Calculated properties

hybrid DFT (HSE06) gives Ge$_{12}$PbSn$_{3}$ in P3m1, trigonal (remark: doubtful: it includes the strain energy of another functional's geometry) a formation energy per atom of 0.10 eV/atom.

DFT (r2SCAN) predicts that ordered BaSn$_{0.5}$Ge$_{0.5}$O$_{3}$ in P4/mmm, tetragonal (at the lattice parameters of Ba$_{2}$SnPbO$_{6}$) has an average nearest-neighbour interatomic distance of 2.209 angstrom and an average nearest-neighbor distance at the 6-coordinate Ge site of 2.049 angstrom.

DFT (r2SCAN) predicts that zinc lead selenide (ZnPb$_{4}$Se$_{5}$) in R$\bar{3}$m, rhombohedral has a harmonic mean of the directional hole effective masses of 0.152 m_e.

DFT (r2SCAN) gives Co2NbGe2 in I4/mmm a formation energy per atom of -0.09 eV/atom.

DFT (r2SCAN) predicts that Al6N2P3As in P3m1 has an elastic stiffness constant C$_{44}$ of 46.02 GPa, a Poisson's ratio from the Hill-averaged bulk and shear moduli of 0.292, a Vickers hardness H$_{V}$ from an empirical formula of 7.602 GPa, a longitudinal sound speed in the polycrystalline material of 7.703 km/s, a v$_{t}$ (polycrystal) of 4.178 km/s and an elastic Debye temperature θ$_{D}$ of 538.1 K.

PET-MAD-S 1.6 (machine-learned potential) predicts that B$_{4}$GaP$_{5}$ in R3m, rhombohedral has a volume per atom of 13.1 Å^3/atom.

DFT-PBEsol gives LiNbFeSn intermetallic in F$\bar{4}$3m, cubic an effective mass of electrons of 0.41 m_e.

SevenNet-l3i5 (machine-learned potential) gives Mn2Hg2STe3 in R3m (remark: not the ground state) a volume per atom of 31.5 Å^3/atom.

DFT (r2SCAN) gives lutetium rhenium carbide (Lu$_{2}$Re$_{2}$C$_{3}$) in C2/m, monoclinic a density ρ of 13.08 g/cc, an average nearest-neighbour interatomic distance of 2.105 angstrom, a lattice parameter a of 11.02 angstrom, a b-axis lattice constant of 3.223 angstrom, a unit cell dimension c of 5.647 angstrom and an angle β between the conventional lattice vectors a and c of 106.4 degrees.

hybrid DFT (HSE06) predicts that barium bismuth oxide (Ba$_{2}$Bi$_{2}$O$_{5}$) in P2$_{1}$/c, monoclinic has a computed energy gap of 2.94 eV.

optB88-vdW gives ordered Sr$_{0.2}$Ca$_{0.8}$Ag in P4/mmm, tetragonal (-0.5% (001) biaxial strain) a DOS within ~0.2 eV of E$_{F}$ of 0.707 states/eV per atom.

r2SCAN-L gives WIrCoCu in F-43m (at 4 GPa) a computed energy gap of 0.00 eV.